DFT results

crystal	system	method	remark	result
cubic Laves phase ZrNi2	r2SCAN lattice parameters and atomic positions	LAK + Boltzmann transport with a constant mean free path	the same calculation in r2SCAN missed its lab check; the lattice has imaginary phonons at 295 K in one or more functionals; the mean Hall coefficient's sign depends on the scattering that is assumed	ordinary Hall coefficient for ωcτ ≪ 1 at 295 K (RH < 0 for electrons) 0.751 ×10⁻¹⁰ m³/C
reaction Ru(C2H4)Cp(CO)2* → RuCp(CO)2* + C2H4* on Ru(0001)	-	r²SCAN+rVV10//rev-vdW-DF2	this method puts whole depositions too far uphill	ΔE_rxn (species adsorbed separately) -0.16 eV